Calculated properties

Formula & Symmetry & Method & Remark & Alloy formation enthalpy from the I4/mmm parent compounds LaAg$_{2}$Si$_{2}$ and LaCo$_{2}$Si$_{2}$ [meV atom⁻¹] & Poisson's ratio ν$_{H}$ in the Hill approximation & v$_{L}$ (polycrystal) [km/s] & Isotropic aggregate V$_{S}$ [km/s] & Debye temperature derived from elastic moduli [K] \\
\hline
La2CoAg3Si4 & C222 & PBEsol & not the ground state & 58.19 & 0.281 & 5.202 & 2.869 & 361.8 \\